RbLiSnF6 (space group P312), neutral H interstitial, 27-atom cell by r²SCAN+D3(BJ)-ATM => total magnetization of the cell 1 Bohr magnetons, largest single-site spin moment (m_max) 0.158 Bohr magnetons
Mg9Si5 (space group P63/m), Ge substituting for Si (site 2 of 3), 1 in 10 by PET-MAD-S 1.6 (machine-learned potential) => substitutional energy -0.37 eV
Au2SbY5 (space group I4/mcm), In_Au defect, 1 in 8 by r²SCAN+SOC => D(E) averaged from about 0.4 eV below to about 0.4 eV above E_F 0.709 states/eV per atom
Ge2Hf2Ti (space group P4/mbm) by HISS => D(E) averaged from about 0.4 eV below to about 0.4 eV above E_F 0.521 states/eV per atom
AgAu5Si (space group P4/mmm), Vac_Si^{×} defect, 28-atom cell by r2SCAN => D(E) averaged from about 0.4 eV below to about 0.4 eV above E_F 0.275 states/eV per atom
Ge4SSeTe2 (space group Cm) by evGW@r²SCAN (remark: doubtful) => median optical transition energy 1.522 eV
Hf3Mo4N4Ti (space group I4mm) by PBEsol => volume 12.6 Å³ per atom
As8Hf3Y5 (space group R-3m), Sb_As defect (next to 3 Hf and 3 Y), 1 in 16 by r2SCAN => lattice parameter along the a axis 8.002 Å, cell parameter along the c axis 19.70 Å, average distance from the dopant site to its 6 nearest neighbors 2.943 Å, atomic volume change ΔΩ/Ω_0 1.364 %
CaLa2As2 (space group P4/mbm) by HSE06 => calculated bandgap energy 0.00 eV
BMg2Pt6 (space group Fm-3m) by HISS => D(E) averaged from about 0.4 eV below to about 0.4 eV above E_F 0.341 states/eV per atom
CdFHO, thin (010)-oriented layer, about 11 Å thick (on the ordered crystal's own axes), with Cl for the outermost F by HSE06 => IP 8.22 eV
As2RhSi3 (space group P1), Pt_Rh defect (site 2 of 2), 1 in 6 by PBEsol => substitutional energy 0.32 eV